[r²SCAN] Al2MgSi6O16 (P1, #1): average Bader charge of Mg = 1.77 e, average Bader charge of Al = 2.59 e, average Bader charge of Si = 3.36 e, average Bader charge of O = -1.69 e
[r²SCAN] CaZnSnF6 (P312): F 2p orbital occupancy per atom = 5.7, F 2p-band center vs. VBM (occupied states) = -3.95 eV
[r²SCAN] SnSrSi (C2/m, #12): shear modulus G = 28.8 GPa, elastic modulus (E) = 71.1 GPa, Poisson's ratio = 0.23, crystal density = 4.49 g/cm³, B = 43.9 GPa, universal anisotropy index (5G_V/GR + KV/KR − 6) = 0.24
[r²SCAN] Th6AsP2S3 (C2/m, #12): imaginary part of the interband dielectric function at 0.5 eV = 40, imaginary part of the interband dielectric function at 0.75 eV = 47, imaginary part of the interband dielectric function at 1 eV = 24, imaginary part of the interband dielectric function at 1.25 eV = 12, imaginary part of the interband dielectric function at 1.5 eV = 6.7, imaginary part of the interband dielectric function at 2 eV = 4.1
[r²SCAN shifted to the HSE06 gap] Ca3SiO5 (P6_3mc, #186): energy at which direct absorption first reaches 1 per micrometre = 5.70 eV, theoretical onset–gap separation (E_onset − E_gap) = 1.34 eV, energy at which direct absorption first reaches 10 per micrometre = 7.17 eV, α_direct at λ = 589 nm = 0.00 per μm, limiting efficiency of a 0.5-micrometre-thick solar cell based on the direct absorption spectrum = 0.0 %
[r²SCAN] RhScLa (P4/nmm, #129): reflectivity at 450 nm = 47 %, reflectivity at 550 nm = 52 %, reflectivity at 633 nm = 45 %, reflectivity at 650 nm = 45 %
[r²SCAN] Yb2S3 (R-3c): absorption cross section per unit volume of a small sphere in water from 400 to 700 nm = 4.3 μm²/μm³, absorption cross section per unit volume of a small sphere in water from 700 to 1350 nm = 12 μm²/μm³
[r²SCAN+U] FeBiO3 (C2/c, #15): effective density of states at the valence band edge at 300 K = 2.9e+20 per cm³, energy separation to the next valence band of the same spin = 0.00 eV, energy spacing ΔE between the α- and β-spin valence-band tops = 0.03 eV
[r²SCAN] Sn2Au7Ca2 (C2/m, #12): DOS at the Fermi level = 0.41 per eV per atom
[r²SCAN] Ti6CO3N2 (C2/m): reflectivity at 450 nm = 62 %, reflectivity at 550 nm = 67 %, reflectivity at 633 nm = 68 %, reflectivity at 650 nm = 69 %
[r²SCAN] Zr2CS MAX phase (P63/mmc): DOS at the Fermi level = 0.18 per eV per atom
[r²SCAN] RhRuYP2 (I-4m2, #119): Y 4d orbital occupancy per atom = 2.2, Y 4d-band center vs. EF (occupied states) = -3.45 eV, Ru 4d orbital occupancy per atom = 7.5, Ru 4d-band center vs. EF (occupied states) = -3.21 eV, Rh 4d orbital occupancy per atom = 8.3, Rh 4d-band center vs. EF (occupied states) = -3.82 eV
[r²SCAN] Hg2O2HBr (Cmmm, #65): volume = 19.4 Å^3/atom
[r²SCAN] Nb3Co5 (Cmmm): saturation magnetisation μ_0M_s = 0.52 T, spin polarization at EF = 33 %
[r²SCAN] Mg2Pt8As (P4/mmm) (remark: metallic, and in good metals electrons carry most of the heat): K/μ = 2.63, longitudinal acoustic velocity = 4.33 km/s, transverse acoustic velocity = 2.18 km/s, Debye-averaged speed of sound = 2.44 km/s, Debye temperature θD = 290 K, minimal lattice thermal conductivity (k_min) = 0.77 W/(m·K)
[HSE06] Ba3PbTa2O9 (P-3m1): theoretical band-gap energy = 3.78 eV